When S on O's site in monoclinic ZrO2 in P21/c (on the 4e site with 3 Zr + 1 O neighbours at a mean 2.21 Å) is calculated with r2SCAN, the nearest-neighbour S–Zr distance, charge state -2 is 2.38 angstrom and the off-centre displacement of the S atom at charge -2 is 1.13 angstrom.